Computed values

compound	symmetry	system	method	result
ordered Hf0.5Zr0.5Si	#14	-	r²SCAN+SOC	density of states within about 0.4 eV of the Fermi energy 0.257 states/eV per atom
Sn	#194	(0001) slab, H-terminated 15.4 Å slab	LDA	work function Φ 4.50 eV